Calculated properties

amorphous indium zinc oxide with an atomic In:Zn ratio of 1:3, Zn atom (bonded to 4 O at 1.92 to 2.04 Å) (the lower in coupling of 2 such), defect-free, melt-quenched sample 7 | r²SCAN with semicore states (remark: such values missed their lab check; a learned potential made the glass) | zinc-67 quadrupolar coupling C_Q: -19.6 MHz